{"formula": "GaN (wurtzite), Ca content 8.33% and Zr content 8.33% of cation sites", "case": "0 GPa, Ga40Ca4Zr4N48 quasirandom supercell, single configuration, one polar domain", "xc": "GGA-PBEsol", "remark": "the same calculation in r2SCAN+rVV10 missed its lab check", "d33 [pm/V]": 6.0, "d31 [pm/V]": -2.7, "d15 [pm/V]": -4.2, "thin-film piezoelectric coefficient d33,f along c, substrate-clamped [pm/V]": 4.02}